HISS run on an O vacancy near the interface of amorphous Al2O3 on amorphous InGaZn4O7, 0.2 Å into the amorphous Al2O3 from interface 1 (remark: one site in one model; shallow levels aren't counted; a nearby site is lower; a lower state of another sort isn't counted; a lower structure may be missing) finished: stable charge with the Fermi level at the VBM of amorphous InGaZn4O7 = 2 e, stable charge with the Fermi level at the CBM of amorphous InGaZn4O7 = 0.00 e
r2SCAN meta-GGA run on missing O atom with N added, near the boundary of amorphous HfO2 on amorphous InGaZn4O7, 0.2 Å into the amorphous HfO2 from interface 1 (remark: one site in one model; shallow levels aren't counted; includes a wider rearrangement of the stack) finished: stable charge with the Fermi level at the VBM of amorphous InGaZn4O7 = 3 e, stable charge with the Fermi level at the CBM of amorphous InGaZn4O7 = -1 e